Simulation summary

We ran rev-vdW-DF2 on the reaction Al(C2H5)3* → Al(C2H5)2* + C2H5* on Al/Sc-terminated Al3Sc(111) precovered with 3.4 N(CH3)2 per nm² (1.16 nm² cell) (remark: this method missed its lab check on clean surfaces' barriers; the layer rearranges into a higher form than its reference, and a lower one may exist; any barrier to entering the layer is left out) and found that its transition-state energy referenced to the vapour-phase reactant is 0.20 eV.